SnPb3S4 (space group Pmm2)
functional: WC
energy of formation: -0.62 eV per atom

CuLiLa2Sr2S2Te4 (space group Amm2), superlattice, 1/1 stacking
functional: DFT (PBEsol)
energy of formation: -1.51 eV per atom

Pd2Li (space group Fd-3m)
functional: PET-MAD-S 1.6 (machine-learned potential)
energy of formation: -0.22 eV per atom

InSc3S6 (space group R3)
functional: PET-OMat-S (machine-learned potential)
energy of formation: -1.53 eV per atom

BiIn8Sb (space group P-3m1), superlattice, 1/1 stacking
functional: MACE-MPA-0 (machine-learned potential)
energy of formation: 0.03 eV per atom

Sn2Sr3Ba3O2 (space group R-3m), superlattice, 2/2 stacking
functional: DFT (PBEsol)
energy of formation: -1.54 eV per atom

VZn2Se2S2 (space group P-4), superlattice, 2/2 stacking
functional: DFT (PBEsol)
energy of formation: -0.57 eV per atom

Al3CuTi2 (space group P-6m2)
functional: r2SCAN meta-GGA
energy of formation: -0.39 eV per atom

RhAuCd4 (space group P4/mmm)
functional: r2SCAN meta-GGA
energy of formation: -0.11 eV per atom

TaV5 (space group P-3m1)
functional: SOGGA
energy of formation: 0.03 eV per atom

Zn3Cd3SeSTe4 (space group Pm), superlattice, 1/1 stacking
functional: PET-MAD-S 1.6 (machine-learned potential)
energy of formation: -0.63 eV per atom

Cu4Ge2Se3S3 (space group Pmm2), 2 + 2 superlattice
functional: DFT (PBEsol)
energy of formation: -0.29 eV per atom